Calculated properties

At the hybrid DFT (HSE06) level, a vacancy on the hydrogen sublattice (V_{H}) in Hg2P2O7·2H2O in P-1 (Wyckoff site 2i, x = 0.42, y = 0.96, z = 0.25) shows a trap level E_t − E_v (0/-) of 1.18 eV and a trap depth E_c − E_t (0/-) of 2.59 eV.
At the r2SCAN with HSE06 band edges level, interstitial Ba in rhombohedral BaTiO3 in R3m shows a trap level E_t − E_v (2+/+) of 3.55 eV and a trap depth E_c − E_t (2+/+) of 0.42 eV.
At the r2SCAN with HSE06 band edges level, the oxygen self-interstitial (O_{i}) in Ba4Hf3O10 in I4/mmm shows a trap level E_t − E_v (2+/0) of 0.05 eV and a trap depth E_c − E_t (2+/0) of 5.14 eV.
According to hybrid DFT (HSE06), a nitrogen-on-phosphorus substitution (N_{P}) in CoP2 in P21/c (at (0.16, 0.13, 0.82) on a 4e lattice site) has a trap level E_t − E_v (+/0) of 0.24 eV and a trap depth E_c − E_t (+/0) of 0.53 eV.